With r2SCAN meta-GGA, we obtain for BCoFe2 in Pnma a formation energy of -0.12 eV/atom.